formula & space group & system & functional & remark & result \\
\hline
β-Si3N4 & P6_3/m, #176 & Mg substituting for Si adjacent to Ti substituting for Si, -1 charge state, S = 1/2, symmetry close to C1 & PBEsol on HSE06 geometries & - & total spin population on the Mg atoms 0.00 electrons; total spin population on the N atoms 0.99 electrons; total spin population on the Si atoms 0.02 electrons; total spin population on the Ti atoms 0.00 electrons \\
clean MgO(100) surface & - & one impact of a neutral 50 eV Ar atom, perpendicular impact aimed 0.62 Å off a top O and 1.48 Å off a top Mg, slab held at 0 K, depths counted downward from the highest host atom, negative above it & r2SCAN molecular dynamics & one trajectory, not a mean & projectile depth at 24.6 fs -0.49 Å; projectile depth at 33.9 fs 0.15 Å; projectile depth at 88.4 fs 0.87 Å; projectile depth at 148.2 fs -0.72 Å; projectile depth at 192.1 fs -1.97 Å; projectile depth at 264.1 fs -3.88 Å \\
decomposition of adsorbed CHN(C)CHCHN to adsorbed CHCHN and adsorbed CHNC on Co/Si-terminated CoSi2(110) & - & - & rev-vdW-DF2 & this method missed its lab check; the surface itself rearranges; the barrier may be far too high, as the path may not begin at the reactant's lowest pose & reaction barrier measured from the adsorbed reactant 0.71 eV \\
cleavage of the Ge-H bond of GeH2(SiH3)-H (a cluster model of SiGe) by F⁻ with NH4⁺ in aqueous solution & - & direct mechanism with no adduct intermediate, 3 additional explicit waters, preformed etchant complex at 1 mol/L & PBE0-D3(BJ)/SMD//B3LYP-D4 & this method missed its lab check; the change with temperature is unreliable; ωB97M-V's barriers for Ge and SiGe are far above those from measured etch rates & log10 of the per-bond transition state theory rate in s⁻¹ at 80 °C with 1 M preformed etchant complex -8.9 \\
amorphous oxide of In and Zn in the atomic ratio 1:2 & - & O atom (bonded to 2 In and 2 Zn; 2.69 Å from the defect) at an O vacancy with two H 4.1 and 4.2 Å away (charge 0; as two H on metals; the missing O was bonded to 4 In; the metals nearest to the vacant site are In at 2.3 Å, In at 2.6 Å, In at 2.6 Å, In at 2.8 Å and Zn at 3.0 Å) & r²SCAN & not checked against measurements; a learned potential made the glass; with the core hole its sign may differ & O 1s XPS binding energy shift (initial-state approximation) referenced to the mean of all O sites in the defect-free film -0.12 eV; initial-state O 1s core-level binding energy shift relative to the same atom in the defect-free structure 0.03 eV \\
zinc blende GaAs & F-43m, #216 & Co interstitial, charge +1, spin 1, about Td symmetry, nucleus: As with 4 Ga at 2.45 to 2.46 Å, 6.34 Å from the atom with the most spin, mean of 24 alike & r2SCAN on HSE06 geometries & - & ⁷⁵As nuclear quadrupole coupling constant 3.52 MHz; Voronoi atomic spin population ρ 0.002 electrons \\
the gas-phase dissociative electron attachment e⁻ + InCl2(hmds) → InCl2⁻ + hmds & - & hmds: bis(trimethylsilyl)amido & ωB97M-V//ωB97X-D3(BJ) & not checked against measurements & thermochemical threshold at 0 K 0.05 eV \\
Ru(dmbd)(CO)3 adsorbed on Ru(10-15) & - & dmbd: 2,3-dimethylbutadiene & RPBE//rev-vdW-DF2 & the same calculation in rev-vdW-DF2 missed its lab check & surface binding energy of the adsorbate, Eb (negative if bound) -1.89 eV \\
non-crystalline In–Ga–Zn oxide with [In]:[Ga]:[Zn] = 5:1:6 & - & O atom (bonded to 2 In and 2 Zn; 3.35 Å from the defect) at interstitial H (charge +1; as a hydroxyl; nearest metals Zn at 2.4 Å, Zn at 2.4 Å, In at 2.6 Å, Ga at 2.7 Å and In at 2.9 Å) & r²SCAN & not checked against measurements; a learned potential made the glass; without the cell's charged background, about 0.2 eV higher per unit of positive charge; with the core hole its sign may differ & O 1s XPS binding energy shift (initial-state approximation) referenced to the mean of all O sites in the defect-free film -0.08 eV; initial-state O 1s core-level binding energy shift relative to the same atom in the defect-free structure 0.04 eV \\
Zn/Hf co-substituted wurtzite GaN with cation-site fractions of 16.7% Zn and 16.7% Hf & - & (0001) film, 0% biaxial strain, one Ga32Zn8Hf8N48 SQS, lowest-barrier unconstrained switching path found, 48 f.u. & r2SCAN+rVV10 & not checked against measurements & polarisation switching barrier 96.6 meV per formula unit \\
a free-standing (-111) film of 6 cation layers cut from monoclinic (P21/c) Hf0.5Zr0.5O2 & - & Hf and Zr in alternate planes, with 2 H2O taken up on each face, doped with 2 La for Hf and 1 O vacancy per 44 Å² cell, dopants in the second cation layer at the face with the higher vacuum level before doping & r2SCAN+rVV10 & not checked against measurements; sensitive to the arrangement of H & doping-induced change in the vacuum-level step (face with the higher undoped vacuum level minus face with the lower) -0.08 eV \\
AlMe2(OiPr) adsorbed on Ge(100)-(2×1), with one Cl on each dimer atom & - & non-dissociative adsorption, θ = 0.78 nm⁻² & r2SCAN+rVV10 & not checked against measurements; counts from the monomer, though the vapour can be largely dimers; at best metastable, as a reacted form is lower in r2SCAN+rVV10 & adsorption energy, negative when adsorption is favourable -0.49 eV \\
AlN in the flat-layer P6_3/mmc-type hexagonal structure (planarity imposed), with Be on 4.17% and Ge on 4.17% of cation sites & - & cell and ions relaxed to zero stress, single Al44Be2Ge2N48 SQS cell & r2SCAN+rVV10 & - & mean Bader net atomic charge on aluminum 2.53 e; mean Bader net atomic charge on beryllium 1.75 e; mean Bader net atomic charge on germanium 2.17 e; mean Bader net atomic charge on nitrogen -2.48 e \\
wurtzite ZnO & P63mc & C on O's site, charge +4, C relaxed off the site, like an interstitial beside a vacancy, no free-carrier scattering, 1e20 defects/cm³ & r2SCAN + T-matrix and Boltzmann transport & this method missed its lab check on dopants that give free carriers; the defect's scattering is probably a little low; rough, as an atom is too loosely held to be harmonic & mean phonon relaxation rate due to defect scattering at 1.5 THz 110 ns⁻¹; mean phonon relaxation rate due to defect scattering at 2 THz 140 ns⁻¹; mean phonon relaxation rate due to defect scattering at 3 THz 160 ns⁻¹; mean phonon relaxation rate due to defect scattering at 4 THz 150 ns⁻¹ \\
non-crystalline In–Ga–Zn oxide with [In]:[Ga]:[Zn] = 1:1:2 & - & O atom (bonded to 2 In, 1 Ga and 1 Zn; 3.22 Å from the defect) at an O vacancy (charge +2; the missing O was bonded to 1 Ga and 3 Zn; nearest metals Zn at 1.7 Å, Zn at 2.4 Å, Ga at 2.4 Å, Zn at 3.0 Å and Ga at 3.3 Å) & HSE06 on r2SCAN geometries & such values missed their lab check; a learned potential made the glass; includes a lasting rearrangement of the glass; the sign means little, as η is near 1 & C_Q(¹⁷O) 1.94 MHz \\
interstitial H near the interface of HfO2 on GaAs(110) & - & 0.2 Å into the GaAs from interface 2, the lower (110) face of GaAs against HfO2, bonded to 1 O at charge +1, bonded to 2 Hf at charge -1, Fermi level at the VBM of GaAs, against H2 molecules & HSE06 & one site in one model; its depth differs with its charge; not checked against measurements & defect formation energy in charge state -1 1.32 eV \\